Computed values

When Pb substituting for Al in AgAlSSe in I212121 (1 in 8) is calculated with r²SCAN, the cell parameter a is 5.765 Å, the b-axis lattice constant is 5.992 Å, the unit-cell edge length c is 10.89 Å, the average bond length at the dopant site (4 nearest neighbors) is 2.727 Å and the relative change in volume per atom is 3.056 %.
We ran r²SCAN+rVV10 on a (010)-oriented Cs6AlSb3 surface in P2_1/m, No. 11 (6.4 Å thick film) and found that its computed direct gap Eg,dir is 0.575 eV.
We ran HSE on a neutral Ti antisite on the Ta site (TiTa) (site 2 of 3) in Ta2TiC3 in Pmmm, No. 47 (supercell of 48 atoms) and found that its DOS within ~0.4 eV of EF is 0.253 states/eV per atom.
We ran PET-OMat-S (machine-learned potential) on Pt4Cu2InGa in I4/mmm, No. 139 and found that its S-wave velocity of the polycrystalline material is 2.083 km/s and its Debye temperature ΘD from the average sound velocity is 281.4 K.